Simulation summary

compound	system	theory	remark	bond length F-Zr (to the surface) [Å]	height above the adsorbate-free surface's top heavy atom [Å]
pristine (-111) facet of m-ZrO2	F atom (bonded to Zr of the surface) of reacted ClF3 (split into ClF (on O and Zr) and 2 × F (on Zr)), at a coverage of 0.75/nm²	r2SCAN+rVV10	other products may be lower	1.95	1.1